DFT results

wurtzite AlN with Ga on 8.33% of the cation sites, stress-free, one quasi-random Al44Ga4N48 cell, uniform polarization reversal through the layered hexagonal structure / HSE06 on r2SCAN+rVV10 geometries / theoretical VBM–CBM gap (at the transition state) 4.5 eV
non-polar orthorhombic (Pbcn) HfO2 with Cd on 9.38% of the cation sites and compensating vacancies on 4.69% of the O sites, stress-free, one quasi-random Hf29Cd3O61 cell / HSE06 on r2SCAN+rVV10 geometries (remark: not checked against measurements) / theoretical VBM–CBM gap (counting any defect levels) 4.5 eV
anatase TiO2 supercell of 8 formula units with 1 Be and 1 W substituting for Ti, space group P1, fully optimized lattice, most stable atomic arrangement found / DD-PBE0 on r2SCAN+rVV10 geometries (remark: not checked against measurements) / theoretical VBM–CBM gap 3.7 eV
polar o-HfO2 with 6.25% of the cations replaced by Ce, film orientation (111), +2% biaxial strain, Hf30Ce2O64 simulation cell, one quasi-random structure / HSE06 on r2SCAN+rVV10 geometries (remark: not checked against measurements) / theoretical VBM–CBM gap (counting any defect levels) 3.9 eV